First-principles data

crystal	space group	method	remark	ω_max(Γ) [1/cm]
cesium dibromoiodate(I)	R-3m	DFT (r2SCAN)	without LO-TO splitting	163